Relaxed structures from a DFT study of Ce on Al's site in InAl3P4 (P-43m)

They can include metastable forms and reference structures, such as a clean host or a free molecule. Learned potentials proposed many of the starting structures, and made any amorphous part.

A periodic cell (Al17CeIn6P24, charge +1), relaxed in r2SCAN with forces of up to 0.12 eV/Å left:
48
Lattice="-5.5794 -5.5794 5.5794 -5.5794 5.5794 5.5794 -5.5794 0 -11.1589" pbc="T T T"
P -7.286 1.181 -6.81
In -11.144 -5.553 -5.541
Al -8.376 -2.823 -5.532
In -5.517 -0.084 -5.534
Al -8.482 2.751 -5.49
P -9.724 -4.093 -4.057
P -7.021 -1.485 -4.095
P -12.611 4.12 -4.119
P -9.764 1.418 -4.047
Al -5.563 -2.787 -2.759
Al -2.778 -0.012 -2.803
Al -8.257 0.068 -2.791
Al -11.195 2.79 -2.755
Ce -11.492 -2.499 -2.5
P -7.017 -4.139 -1.463
P -15.267 -1.457 -1.456
P -4.104 -1.448 -1.46
P -6.966 1.509 -1.459
P -9.681 4.109 -1.481
P -12.624 1.427 -1.444
P -9.431 -1.299 -1.291
In -5.562 -0.003 -0.013
Al -8.338 2.804 -0.016
Al -8.254 -2.812 0.066
In -11.113 0.058 0.056
P -9.679 -4.126 1.434
P -12.615 -1.472 1.404
P -7.016 4.137 1.435
P -6.991 -1.426 1.493
P -9.671 1.5 1.472
P -4.115 1.453 1.455
Al -11.143 -2.774 2.735
Al -5.617 -2.8 2.814
Al -2.881 -0.103 2.774
Al -13.944 0.01 2.772
Al -8.345 0.023 2.781
Al -5.575 2.808 2.766
P -9.725 -1.436 4.045
P -7.045 -4.152 4.128
P -7.027 1.5 4.1
P -4.156 -1.534 4.155
Al -8.463 -2.817 5.475
In -5.553 0.043 5.507
In -11.139 -0.012 5.552
Al -8.361 2.805 5.576
P -7.305 -1.239 6.776
P -9.761 1.514 7.007
Al -8.478 0.1 8.347

A periodic cell (Al17CeIn6P24, charge -1, atomic moments summing to 1.3 μB), relaxed in r2SCAN with forces of up to 0.14 eV/Å left:
48
Lattice="-5.5794 -5.5794 5.5794 -5.5794 5.5794 5.5794 -5.5794 0 -11.1589" pbc="T T T"
P -7.303 1.231 -6.845
Al -8.292 -2.807 -5.604
In -5.56 -0.034 -5.576
Al -8.454 2.773 -5.544
P -9.463 -4.313 -4.274
P -7.013 -1.468 -4.096
P -9.738 1.449 -4.079
Al -5.576 -2.792 -2.761
Ce -11.199 -2.743 -2.769
Al -2.792 -0.017 -2.793
Al -8.278 0.073 -2.785
Al -11.165 2.792 -2.789
P -12.587 1.448 -1.492
P -6.969 1.513 -1.456
P -9.686 4.115 -1.477
P -7.03 -4.138 -1.45
P -4.121 -1.453 -1.447
P -9.408 -1.261 -1.255
In -11.146 0.02 0.009
In -5.591 -0.011 -0.003
Al -8.359 2.797 -0.012
Al -8.275 -2.791 0.071
P -9.68 -4.142 1.44
P -12.568 -1.524 1.406
P -4.13 1.437 1.448
P -7.034 4.131 1.446
P -1.47 -1.459 1.466
P -7.004 -1.424 1.52
P -9.703 1.491 1.462
Al -11.121 -2.79 2.75
Al -5.623 -2.796 2.831
Al -13.852 -0.079 2.778
Al -2.885 -0.085 2.797
Al -8.369 0.035 2.789
Al -5.584 2.786 2.76
P -7.063 -4.15 4.138
P -9.732 -1.428 4.06
P -7.035 1.491 4.114
P -4.145 4.114 4.097
P -4.17 -1.531 4.166
Al -8.458 -2.795 5.509
In -11.147 -0.011 5.573
In -5.581 0.028 5.558
Al -8.377 2.791 5.592
In -5.588 5.563 5.581
P -7.332 -1.241 6.814
P -9.775 1.512 7.033
Al -8.459 0.078 8.362

A periodic cell (Al17CeIn6P24, charge -3), relaxed in r2SCAN with forces of up to 0.19 eV/Å left:
48
Lattice="-5.5794 -5.5794 5.5794 -5.5794 5.5794 5.5794 -5.5794 0 -11.1589" pbc="T T T"
In -5.609 0.029 -11.096
P -9.722 -1.537 -6.986
P -7.345 1.273 -6.859
In -5.479 0.069 -5.686
Al -8.257 -2.799 -5.591
Al -8.474 2.775 -5.537
P -9.453 -4.26 -4.249
P -6.936 -1.425 -4.148
P -9.727 1.423 -4.069
P -12.62 4.104 -4.082
Al -2.788 -0.041 -2.768
Al -8.234 0.059 -2.804
Al -11.161 2.742 -2.78
Ce -11.162 -2.744 -2.664
P -12.591 1.426 -1.484
P -9.668 4.074 -1.5
P -7 -4.151 -1.438
P -4.11 -1.481 -1.428
P -6.956 1.506 -1.447
P -9.345 -1.265 -1.252
In -11.136 -0.017 -0.017
In -5.611 -0.048 0.001
Al -8.366 2.773 -0.014
Al -8.276 -2.829 0.075
P -12.573 -1.522 1.417
P -7.041 4.116 1.449
P -9.662 -4.144 1.492
P -6.999 -1.46 1.545
P -4.159 1.426 1.452
P -9.699 1.463 1.466
Al -11.127 -2.787 2.763
Al -13.857 -0.061 2.791
Al -2.886 -0.068 2.795
Al -8.366 0.011 2.802
Al -11.144 2.789 2.802
Al -5.59 2.783 2.784
Al -5.602 -2.806 2.853
P -7.063 -4.153 4.144
P -9.72 -1.455 4.073
P -7.038 1.472 4.133
P -4.176 4.134 4.135
Al -8.447 -2.821 5.539
In -11.127 -0.032 5.585
In -5.573 0 5.574
Al -8.364 2.775 5.616
P -7.292 -1.308 6.862
P -9.758 1.495 7.051
Al -8.452 0.043 8.373

A periodic cell (Al17CeIn6P24, charge -3, atomic moments summing to 1.3 μB), relaxed in r2SCAN:
48
Lattice="-5.5794 -5.5794 5.5794 -5.5794 5.5794 5.5794 -5.5794 0 -11.1589" pbc="T T T"
P -7.059 -1.459 -9.665
P -9.722 -1.546 -6.976
P -7.335 1.308 -6.917
In -5.554 0.067 -5.656
Al -8.249 -2.803 -5.614
In -11.178 -0.071 -5.537
Al -8.477 2.773 -5.546
P -9.431 -4.328 -4.343
P -6.97 -1.436 -4.129
P -9.747 1.436 -4.088
Al -5.564 -2.781 -2.758
Al -2.797 -0.031 -2.76
Al -8.264 0.089 -2.813
Al -11.152 2.78 -2.792
Ce -10.948 -2.788 -2.63
P -7.028 -4.137 -1.451
P -12.574 1.429 -1.517
P -6.963 1.537 -1.468
P -9.688 4.12 -1.484
P -4.116 -1.47 -1.414
P -9.3 -1.158 -1.162
In -11.147 0.045 0.022
In -5.638 -0.03 -0.01
Al -8.373 2.787 -0.019
Al -8.282 -2.822 0.087
P -12.565 -1.53 1.401
P -4.177 1.42 1.441
P -9.67 -4.153 1.475
P -9.689 1.496 1.489
P -7.051 4.118 1.458
P -6.989 -1.469 1.552
Al -11.102 -2.786 2.758
Al -13.865 -0.07 2.766
Al -2.914 -0.08 2.796
Al -8.352 0.025 2.804
Al -5.606 2.767 2.778
Al -5.594 -2.82 2.856
P -9.72 -1.428 4.074
P -4.169 4.102 4.109
P -7.074 -4.146 4.151
P -7.022 1.452 4.158
Al -8.473 -2.806 5.535
In -11.156 -0.018 5.583
Al -8.371 2.773 5.612
In -5.614 5.55 5.587
P -7.252 -1.415 6.936
P -9.75 1.471 7.054
Al -8.432 0.001 8.359

A periodic cell (Al17CeIn6P24, charge -3, atomic moments summing to 1.7 μB), relaxed in r2SCAN with forces of up to 0.16 eV/Å left:
48
Lattice="-5.5794 -5.5794 5.5794 -5.5794 5.5794 5.5794 -5.5794 0 -11.1589" pbc="T T T"
P -9.722 -1.537 -6.975
P -7.323 1.273 -6.892
Al -8.27 -2.801 -5.59
In -11.174 -0.039 -5.557
In -5.555 0.024 -5.628
Al -8.465 2.774 -5.551
In -11.17 5.562 -5.565
P -9.478 -4.285 -4.279
P -6.97 -1.446 -4.12
P -9.745 1.445 -4.084
Al -2.797 -0.047 -2.769
Al -8.249 0.087 -2.823
Al -11.16 2.796 -2.793
Ce -11.029 -2.65 -2.564
P -12.591 1.46 -1.509
P -6.949 1.543 -1.474
P -9.679 4.119 -1.479
P -7.002 -4.155 -1.449
P -4.117 -1.482 -1.424
P -9.216 -1.143 -1.139
In -11.169 -0.018 -0.047
In -5.647 -0.046 -0.02
Al -8.38 2.773 -0.015
Al -8.253 -2.827 0.086
P -12.58 -1.522 1.415
P -4.185 1.407 1.438
P -9.661 -4.157 1.46
P -1.48 -1.454 1.477
P -9.718 1.459 1.458
P -7.052 4.1 1.457
P -6.977 -1.479 1.565
Al -11.095 -2.777 2.747
Al -13.863 -0.064 2.77
Al -2.906 -0.08 2.791
Al -8.363 0.016 2.784
Al -11.134 2.782 2.81
Al -5.601 2.764 2.782
Al -5.589 -2.829 2.871
P -9.713 -1.437 4.073
P -7.037 1.457 4.136
P -4.161 4.107 4.11
P -7.073 -4.159 4.154
Al -8.472 -2.82 5.535
In -11.146 -0.037 5.591
Al -8.37 2.768 5.608
P -7.282 -1.364 6.883
P -9.751 1.471 7.054
Al -8.421 0.018 8.366

A periodic cell (Al17CeIn6P24, charge -2, atomic moments summing to 1 μB), relaxed in r2SCAN with forces of up to 0.19 eV/Å left:
48
Lattice="-5.5794 -5.5794 5.5794 -5.5794 5.5794 5.5794 -5.5794 0 -11.1589" pbc="T T T"
P -7.345 1.163 -6.745
Al -8.3 -2.796 -5.586
In -11.138 -5.539 -5.533
In -5.529 -0.07 -5.549
Al -8.471 2.782 -5.523
P -9.499 -4.219 -4.184
P -6.993 -1.488 -4.085
P -9.758 1.448 -4.053
Ce -11.417 -2.742 -2.757
Al -8.278 0.038 -2.797
Al -2.778 -0.017 -2.807
Al -11.187 2.798 -2.773
P -4.107 -1.456 -1.454
P -12.591 1.446 -1.463
P -6.973 1.496 -1.473
P -9.672 4.119 -1.485
P -6.993 -4.151 -1.436
P -9.442 -1.359 -1.348
In -11.111 -0.04 -0.04
In -5.57 0.007 -0.005
Al -8.344 2.795 -0.021
Al -8.254 -2.785 0.053
P -9.664 -4.132 1.43
P -12.582 -1.505 1.396
P -9.697 1.472 1.432
P -7.019 4.135 1.425
P -7 -1.415 1.502
P -1.462 -1.449 1.463
P -4.114 1.449 1.463
Al -11.136 -2.787 2.729
Al -5.644 -2.808 2.827
Al -13.844 -0.058 2.775
Al -2.871 -0.09 2.809
Al -8.369 0.035 2.776
Al -11.133 2.77 2.816
Al -5.58 2.801 2.766
P -9.731 -1.452 4.039
P -7.067 -4.157 4.141
P -7.037 1.497 4.094
P -4.182 -1.546 4.157
Al -8.443 -2.799 5.509
In -5.558 0.047 5.534
In -11.101 -0.005 5.574
Al -8.358 2.782 5.591
P -7.358 -1.167 6.755
P -9.766 1.532 7.046
Al -8.448 0.093 8.374
P -9.722 -1.443 9.699

A periodic cell (Al17CeIn6P24, charge -2, atomic moments summing to 1.5 μB), relaxed in r2SCAN with forces of up to 0.16 eV/Å left:
48
Lattice="-5.5794 -5.5794 5.5794 -5.5794 5.5794 5.5794 -5.5794 0 -11.1589" pbc="T T T"
P -7.026 -1.441 -9.688
P -7.371 1.158 -6.745
In -11.135 -5.558 -5.563
Al -8.296 -2.815 -5.578
In -5.519 -0.047 -5.571
Al -8.484 2.772 -5.512
P -9.533 -4.209 -4.19
P -6.986 -1.48 -4.097
P -9.753 1.44 -4.042
Al -8.274 0.043 -2.786
Al -2.787 -0.019 -2.799
Al -11.179 2.787 -2.768
Ce -11.384 -2.765 -2.686
P -12.596 1.438 -1.474
P -6.967 1.503 -1.465
P -9.67 4.114 -1.49
P -7.005 -4.144 -1.449
P -4.105 -1.46 -1.448
P -9.44 -1.345 -1.332
Al -8.267 -2.79 0.049
In -11.109 -0.005 -0.02
In -5.576 -0.01 -0.008
Al -8.35 2.792 -0.023
P -9.667 -4.128 1.44
P -12.591 -1.499 1.396
P -9.691 1.485 1.448
P -7.029 4.139 1.427
P -6.998 -1.428 1.51
P -4.124 1.451 1.455
Al -11.141 -2.784 2.727
Al -5.627 -2.801 2.828
Al -2.886 -0.093 2.798
Al -13.87 -0.037 2.767
Al -8.357 0.037 2.779
Al -11.135 2.776 2.814
Al -5.585 2.808 2.756
P -9.733 -1.44 4.03
P -7.068 -4.147 4.134
P -7.029 1.506 4.099
P -4.131 4.119 4.103
P -4.161 -1.55 4.161
Al -8.457 -2.787 5.497
In -5.547 0.043 5.531
In -11.114 -0.01 5.567
Al -8.35 2.803 5.595
P -7.326 -1.209 6.758
P -9.758 1.523 7.034
Al -8.443 0.073 8.351

A periodic cell (Al17CeIn6P24, atomic moments summing to 0.9 μB), relaxed in r2SCAN with forces of up to 0.22 eV/Å left:
48
Lattice="-5.5794 -5.5794 5.5794 -5.5794 5.5794 5.5794 -5.5794 0 -11.1589" pbc="T T T"
P -9.747 -1.522 -6.988
P -7.266 1.229 -6.846
Al -8.301 -2.814 -5.606
In -5.553 -0.056 -5.551
Al -8.449 2.762 -5.54
P -9.499 -4.317 -4.278
P -7.021 -1.478 -4.095
P -9.739 1.438 -4.079
Al -5.574 -2.792 -2.759
Ce -11.193 -2.725 -2.773
Al -2.79 -0.017 -2.79
Al -8.275 0.071 -2.783
Al -11.165 2.793 -2.786
P -7.022 -4.143 -1.45
P -12.59 1.438 -1.489
P -6.97 1.514 -1.459
P -9.685 4.115 -1.474
P -4.125 -1.451 -1.445
P -9.423 -1.254 -1.248
In -11.143 0.041 0.035
In -5.59 -0.006 -0.002
Al -8.356 2.798 -0.01
Al -8.271 -2.794 0.067
P -9.673 -4.141 1.437
P -12.577 -1.515 1.405
P -7.031 4.133 1.443
P -1.47 -1.457 1.469
P -7.003 -1.431 1.515
P -4.133 1.437 1.453
P -9.694 1.498 1.472
Al -11.122 -2.792 2.74
Al -5.623 -2.796 2.836
Al -13.863 -0.072 2.777
Al -2.881 -0.081 2.803
Al -8.367 0.029 2.787
Al -5.586 2.792 2.757
P -7.068 -4.144 4.144
P -9.731 -1.433 4.056
P -7.042 1.501 4.103
P -4.133 4.102 4.096
Al -8.469 -2.793 5.51
In -5.588 0.045 5.536
In -11.143 -0.01 5.574
Al -8.377 2.798 5.588
In -5.594 5.535 5.553
P -7.32 -1.237 6.809
P -9.771 1.516 7.033
Al -8.466 0.075 8.357

A periodic cell (Al17CeIn6P24, charge +2, atomic moments summing to 0.6 μB), relaxed in r2SCAN:
48
Lattice="-5.5794 -5.5794 5.5794 -5.5794 5.5794 5.5794 -5.5794 0 -11.1589" pbc="T T T"
P -9.692 -1.538 -7.009
P -7.159 1.338 -6.974
P -9.721 4.117 -7.01
In -5.54 -0.036 -5.597
In -11.152 -5.55 -5.513
Al -8.354 -2.855 -5.543
Al -8.446 2.73 -5.549
P -7.006 -1.482 -4.135
P -9.747 1.397 -4.068
P -12.606 4.109 -4.108
P -9.725 -4.068 -4.037
Al -5.568 -2.782 -2.753
Al -2.792 -0.028 -2.789
Al -8.236 0.054 -2.817
Al -11.181 2.775 -2.769
Ce -11.343 -2.263 -2.615
P -7.026 -4.144 -1.464
P -12.607 1.39 -1.466
P -9.691 4.102 -1.487
P -4.113 -1.46 -1.442
P -6.974 1.491 -1.44
P -9.346 -1.255 -1.18
In -5.574 -0.019 0.008
Al -8.357 2.803 -0.024
Al -8.233 -2.871 0.12
In -11.145 0.053 0.101
P -12.646 -1.486 1.414
P -9.701 -4.151 1.454
P -6.993 -1.428 1.525
P -4.129 1.442 1.477
P -9.671 1.509 1.481
P -7.039 4.116 1.453
Al -11.163 -2.785 2.732
Al -5.614 -2.802 2.839
Al -2.839 -0.075 2.782
Al -13.957 0.002 2.776
Al -8.366 0.018 2.794
Al -5.585 2.799 2.779
P -9.754 -1.439 4.042
P -7.045 -4.169 4.133
P -7.052 1.485 4.124
Al -8.509 -2.875 5.449
In -5.538 0.015 5.497
In -11.159 -0.028 5.565
Al -8.368 2.803 5.605
P -7.404 -1.226 6.72
P -9.78 1.507 7.011
Al -8.522 0.082 8.378

A periodic cell (Al17CeIn6P24, charge +1), relaxed in r2SCAN with forces of up to 0.24 eV/Å left:
48
Lattice="-5.5794 -5.5794 5.5794 -5.5794 5.5794 5.5794 -5.5794 0 -11.1589" pbc="T T T"
In -5.572 0.001 -11.141
P -9.724 -1.524 -7.002
P -7.243 1.223 -6.839
Al -8.326 -2.808 -5.565
In -5.5 -0.065 -5.546
Al -8.454 2.767 -5.513
P -9.634 -4.154 -4.121
P -6.999 -1.471 -4.109
P -9.741 1.425 -4.067
P -12.608 4.116 -4.115
Al -2.772 -0.012 -2.795
Al -8.253 0.065 -2.798
Al -11.169 2.791 -2.769
Ce -11.407 -2.574 -2.663
P -6.998 -4.141 -1.46
P -15.268 -1.453 -1.46
P -4.104 -1.45 -1.46
P -12.603 1.434 -1.462
P -6.96 1.502 -1.46
P -9.666 4.107 -1.48
P -9.445 -1.327 -1.32
In -11.115 0.035 0.029
In -5.561 -0.007 -0.01
Al -8.331 2.798 -0.016
Al -8.25 -2.815 0.06
P -9.663 -4.125 1.443
P -12.595 -1.478 1.404
P -7.015 4.139 1.438
P -6.998 -1.423 1.491
P -9.672 1.49 1.456
P -4.115 1.454 1.46
Al -11.135 -2.78 2.736
Al -5.617 -2.787 2.816
Al -2.865 -0.09 2.78
Al -13.895 -0.022 2.783
Al -8.352 0.026 2.779
Al -11.133 2.788 2.809
Al -5.574 2.812 2.766
P -9.724 -1.434 4.048
P -7.042 -4.141 4.135
P -7.03 1.502 4.096
Al -8.466 -2.811 5.48
In -5.549 0.057 5.503
In -11.129 -0.011 5.566
Al -8.362 2.805 5.578
P -7.309 -1.219 6.775
P -9.76 1.523 7.019
Al -8.47 0.101 8.358

A periodic cell (Al17CeIn6P24, charge +1), relaxed in r2SCAN with forces of up to 0.14 eV/Å left:
48
Lattice="-5.5794 -5.5794 5.5794 -5.5794 5.5794 5.5794 -5.5794 0 -11.1589" pbc="T T T"
P -9.715 -1.547 -7.006
P -7.167 1.289 -6.954
Al -8.321 -2.86 -5.602
In -5.53 -0.069 -5.589
Al -8.43 2.72 -5.561
In -11.156 5.532 -5.573
P -9.596 -4.231 -4.158
P -7.014 -1.504 -4.135
P -9.731 1.386 -4.091
Ce -11.24 -2.543 -2.783
Al -2.781 -0.054 -2.8
Al -8.246 0.034 -2.808
Al -11.163 2.755 -2.796
P -7.012 -4.173 -1.473
P -4.117 -1.484 -1.46
P -12.589 1.386 -1.492
P -6.962 1.474 -1.466
P -9.68 4.073 -1.49
P -9.415 -1.33 -1.277
In -11.13 0.001 0.036
In -5.577 -0.045 -0.009
Al -8.348 2.762 -0.025
Al -8.248 -2.865 0.073
P -9.674 -4.175 1.434
P -12.598 -1.532 1.393
P -7.03 4.1 1.427
P -7.002 -1.466 1.501
P -4.127 1.412 1.453
P -9.683 1.463 1.456
Al -11.132 -2.82 2.725
Al -5.612 -2.819 2.822
Al -13.883 -0.085 2.778
Al -2.847 -0.099 2.777
Al -8.366 -0.011 2.775
Al -11.145 2.764 2.798
Al -5.585 2.773 2.751
P -9.732 -1.472 4.042
P -7.043 -4.183 4.129
P -7.046 1.47 4.087
P -4.127 4.079 4.106
Al -8.483 -2.865 5.468
In -5.57 0.022 5.494
In -11.139 -0.046 5.561
Al -8.374 2.768 5.576
P -7.341 -1.269 6.764
P -9.769 1.486 7.017
P -7.036 4.082 7.036
Al -8.484 0.054 8.355

A periodic cell (Al17CeIn6P24, atomic moments summing to 0.9 μB), relaxed in r2SCAN with forces of up to 0.29 eV/Å left:
48
Lattice="-5.5794 -5.5794 5.5794 -5.5794 5.5794 5.5794 -5.5794 0 -11.1589" pbc="T T T"
P -7.304 1.177 -6.809
Al -8.332 -2.83 -5.584
In -5.548 -0.087 -5.551
Al -8.473 2.734 -5.523
P -9.569 -4.277 -4.216
P -7.022 -1.503 -4.093
P -9.766 1.411 -4.066
Al -8.285 0.043 -2.788
Al -2.798 -0.035 -2.794
Al -11.191 2.77 -2.772
Ce -11.34 -2.725 -2.728
P -4.133 -1.475 -1.457
P -12.624 1.418 -1.477
P -6.977 1.487 -1.464
P -9.688 4.09 -1.48
P -7.024 -4.171 -1.449
P -9.449 -1.308 -1.288
In -11.136 0.021 0.018
In -5.581 -0.02 -0.006
Al -8.356 2.776 -0.017
Al -8.282 -2.818 0.051
P -9.683 -4.158 1.431
P -12.601 -1.514 1.391
P -7.035 4.121 1.432
P -7.017 -1.443 1.495
P -4.129 1.431 1.456
P -9.697 1.474 1.462
Al -11.149 -2.808 2.722
Al -5.651 -2.811 2.828
Al -13.889 -0.071 2.772
Al -2.888 -0.108 2.802
Al -8.372 0.01 2.781
Al -11.165 2.756 2.817
Al -5.59 2.789 2.753
P -9.751 -1.458 4.035
P -7.075 -4.169 4.141
P -7.042 1.49 4.086
P -4.125 4.092 4.096
P -4.181 -1.551 4.157
Al -8.48 -2.807 5.491
In -5.585 0.032 5.515
In -11.141 -0.03 5.567
Al -8.379 2.782 5.576
In -5.588 5.529 5.569
P -7.349 -1.221 6.764
P -9.79 1.517 7.023
P -7.056 4.098 7.046
Al -8.486 0.074 8.338

A periodic cell (Al17CeIn6P24, charge -1, atomic moments summing to 1.3 μB), relaxed in r2SCAN:
48
Lattice="-5.5794 -5.5794 5.5794 -5.5794 5.5794 5.5794 -5.5794 0 -11.1589" pbc="T T T"
P -7.338 1.159 -6.787
Al -8.333 -2.829 -5.57
In -5.552 -0.077 -5.553
In -11.17 5.56 -5.561
Al -8.48 2.743 -5.525
P -9.541 -4.278 -4.2
P -7.022 -1.501 -4.086
P -9.767 1.423 -4.054
Ce -11.387 -2.749 -2.776
Al -8.305 0.021 -2.78
Al -2.799 -0.048 -2.797
Al -11.2 2.764 -2.767
Al -5.578 2.762 -2.844
P -4.132 -1.486 -1.451
P -12.624 1.426 -1.46
P -6.99 1.471 -1.46
P -9.697 4.084 -1.475
P -7.028 -4.176 -1.437
P -9.479 -1.354 -1.316
In -11.148 -0.022 -0.007
In -5.591 -0.033 -0.002
Al -8.369 2.763 -0.014
Al -8.298 -2.817 0.053
P -9.686 -4.163 1.447
P -12.604 -1.529 1.405
P -7.042 4.105 1.43
P -1.478 -1.478 1.474
P -7.032 -1.448 1.502
P -4.136 1.422 1.458
P -9.718 1.458 1.457
Al -5.658 -2.82 2.825
Al -13.884 -0.083 2.782
Al -2.9 -0.118 2.809
Al -8.382 0.01 2.788
Al -11.17 2.751 2.821
Al -5.593 2.781 2.762
P -9.749 -1.476 4.041
P -7.081 -4.178 4.135
P -7.043 1.478 4.1
P -4.149 4.101 4.111
P -4.196 -1.568 4.163
Al -8.464 -2.822 5.507
In -5.578 0.014 5.546
In -11.133 -0.039 5.574
Al -8.378 2.77 5.592
P -7.38 -1.207 6.764
P -9.789 1.507 7.039
Al -8.474 0.068 8.365

A periodic cell (Al17CeIn6P24, charge +1), relaxed in r2SCAN with forces of up to 0.19 eV/Å left:
48
Lattice="-5.5794 -5.5794 5.5794 -5.5794 5.5794 5.5794 -5.5794 0 -11.1589" pbc="T T T"
P -9.735 -1.524 -6.998
P -7.242 1.238 -6.857
Al -8.311 -2.812 -5.592
In -5.532 -0.068 -5.547
Al -8.454 2.761 -5.527
P -9.571 -4.238 -4.202
P -7.017 -1.479 -4.099
P -9.742 1.424 -4.075
P -12.62 4.113 -4.115
Al -2.786 -0.018 -2.794
Al -8.267 0.066 -2.788
Al -11.17 2.786 -2.779
Ce -11.27 -2.664 -2.729
P -7.017 -4.145 -1.454
P -4.118 -1.453 -1.452
P -12.597 1.427 -1.477
P -6.969 1.504 -1.458
P -9.682 4.104 -1.475
P -9.446 -1.297 -1.284
In -11.135 0.038 0.041
In -5.578 -0.009 -0.006
Al -8.347 2.793 -0.011
Al -8.265 -2.811 0.067
P -9.676 -4.138 1.439
P -12.593 -1.499 1.406
P -7.027 4.132 1.44
P -7.002 -1.432 1.502
P -4.125 1.441 1.456
P -9.686 1.491 1.468
Al -11.133 -2.788 2.74
Al -5.62 -2.796 2.825
Al -13.885 -0.054 2.785
Al -2.871 -0.088 2.787
Al -8.361 0.022 2.783
Al -11.146 2.785 2.817
Al -5.583 2.797 2.759
P -7.056 -4.147 4.138
P -9.73 -1.438 4.054
P -7.039 1.498 4.098
P -4.121 4.108 4.104
Al -8.469 -2.809 5.494
In -5.571 0.049 5.512
In -11.142 -0.016 5.569
Al -8.374 2.797 5.581
In -5.587 5.547 5.568
P -7.301 -1.248 6.804
P -9.768 1.512 7.024
Al -8.471 0.084 8.356

A periodic cell (Al35CeIn12P48, charge +1), relaxed in r2SCAN with forces of up to 0.11 eV/Å left:
96
Lattice="5.5794 11.1589 5.5794 5.5794 5.5794 -11.1589 -5.5794 11.1589 -5.5794" pbc="T T T"
P 4.077 12.633 -12.619
P 1.45 15.283 -12.617
In 5.573 5.59 -11.146
Al 2.772 13.957 -11.145
In 0.023 16.665 -11.082
Al 2.872 19.512 -11.094
P 3.899 9.898 -9.914
P 7.047 12.617 -9.689
P 1.384 12.67 -9.71
P -1.499 15.264 -9.668
P 4.124 15.279 -9.704
P 1.463 18.196 -9.695
P 7.036 18.181 -9.686
P 4.153 20.874 -9.668
P 7.033 23.78 -9.692
Al -2.789 11.158 -8.361
Al 2.688 11.236 -8.381
Al 5.577 13.948 -8.369
Al 2.792 16.723 -8.361
Al 8.368 16.717 -8.366
Al -0.001 19.519 -8.359
Al 5.568 19.507 -8.368
Al 2.783 22.306 -8.352
Al 8.35 22.306 -8.371
Al 5.568 25.099 -8.361
Al -0.033 13.967 -8.34
Ce 5.343 8.477 -8.188
P 6.977 20.871 -7.065
P 1.463 9.688 -7.035
P -1.455 12.611 -7.032
P 4.115 12.6 -7.05
P 1.454 15.28 -7.03
P 7.026 15.274 -7.028
P 4.109 18.188 -7.033
P 9.686 18.19 -7.032
P 1.447 20.855 -7.027
P 4.099 23.783 -7.032
P 7.257 9.842 -6.906
P 3.844 6.773 -6.806
Al 8.275 19.511 -5.655
Al -2.795 8.369 -5.57
In 0 11.162 -5.575
Al 2.781 13.94 -5.577
Al -2.762 13.952 -5.579
Al 8.369 13.95 -5.578
In 5.563 16.728 -5.581
In 0.015 16.751 -5.575
Al 2.788 19.525 -5.573
In 5.552 22.323 -5.579
Al 2.674 8.343 -5.476
In 5.584 11.199 -5.542
P -1.448 9.699 -4.128
P 4.125 9.679 -4.142
P -4.057 12.598 -4.128
P 1.46 12.605 -4.119
P 7.041 12.63 -4.096
P -1.431 15.287 -4.124
P 4.11 15.272 -4.127
P 9.695 15.281 -4.114
P 1.466 18.2 -4.112
P 7.028 18.184 -4.115
P 4.119 20.86 -4.117
P 1.376 7.009 -4.047
Al 2.772 5.574 -2.764
Al -0.041 8.382 -2.757
Al -2.763 11.139 -2.782
Al 2.775 11.133 -2.791
Al 0.012 13.945 -2.782
Al 5.521 13.911 -2.782
Al 8.247 16.618 -2.794
Al 2.784 16.728 -2.784
Al -2.689 16.808 -2.802
Al 5.566 19.52 -2.786
Al 0.032 19.558 -2.787
P 4.119 7.033 -1.454
P -1.445 12.609 -1.451
P 4.086 12.584 -1.451
P 4.109 18.197 -1.455
P 1.448 4.105 -1.441
P 1.451 9.688 -1.448
P 6.946 15.213 -1.427
P 1.456 15.277 -1.444
P -1.407 18.245 -1.444
P 1.465 20.882 -1.435
In 0.032 5.649 -0.059
Al 2.798 8.369 0.006
In 0.011 11.154 0.007
In 5.573 11.16 0.003
Al 2.776 13.933 0.011
Al 8.342 13.932 0.014
In 0.007 16.741 0.006
In 5.544 16.734 0.012
P 4.13 9.699 1.458
P 7.024 12.605 1.475
P 4.105 15.27 1.467
Al 5.564 13.942 2.795
